DFT results

formula  symmetry  method  resistivity times mean free path along worst axis [×10⁻¹⁶ Ω m²]
AuMgCa  I4/mmm  r²SCAN  37.0